Formula  Space group  System  Method  Remark  Result
GeSi9  Imm2, No. 44  -  hybrid DFT (HSE06)  -  calculated largest eigenvalue gap in the neighborhood of the Fermi level 1.265 eV; calculated E_gap (HOMO-LUMO) 1.265 eV
ZrTi3Pd4Sn4  P-43m, No. 215  -  MACE-MPA-0 (machine-learned potential)  -  enthalpy of formation -0.60 eV/atom
TiTaNb2N4  P3m1  Bi substituting for Ta, 1 in 4  r2SCAN+SOC  doubtful: it includes the strain energy of another functional's geometry  substitutional energy 7.89 eV
InAlSb2  P-4m2, No. 115  neutral antisite antimony on the indium sublattice (SbIn), 32 atoms per supercell  DFT-PBEsol  -  average outward movement of the atoms coordinating the defect site 0.138 angstrom; largest host-atom relaxation distance 0.141 angstrom
In2Ga3As3Sb2  P1  Ge substituting for Sb (next to 1 Ga and 3 In), 1 in 6  DFT (r2SCAN)  -  unit cell dimension a 4.232 angstrom; unit-cell parameter b 4.232 angstrom; lattice constant c 17.64 angstrom; average distance from the dopant site to its 4 nearest neighbors 2.548 angstrom; change in cell volume per atom -1.753 %
SnGe7  Pmm2, No. 25  neutral antisite germanium on the tin sublattice (GeSn), 32 atoms per supercell  DFT-PBE  -  average outward movement of the atoms coordinating the defect site -0.126 angstrom; largest host-atom relaxation distance 0.127 angstrom
In2GaAlN4(11-20) slab  P3m1, No. 156  6.7 Å thick film  DFT-PBE  -  calculated energy gap 0.99 eV
vacancy-ordered double perovskite Rb2SnBr6(111) slab  -  6.4 Å thick film  DFT-PBE  -  E_vac − E_CBM 4.69 eV
LiAgTe(110) slab  F-43m, No. 216  11.5 Å thick film  PBE+D3(BJ)  -  ionization potential 4.35 eV
W2MoSiGe5  C2, No. 5  -  PET-MAD-S 1.6 (machine-learned potential)  -  atomic volume 14.6 Å³ per atom
wolframite InTaO4(001) slab  -  10.4 Å thick film  HSE06@PBE  -  E_vac − E_CBM 3.49 eV
wurtzite BAs  P6_3mc, No. 186  neutral arsenic vacancy (VAs), 36 atoms per supercell  DFT (LDA)  doubtful  total spin magnetic moment of the cell 0.028 μB; maximum atom-resolved spin moment 0.004 μB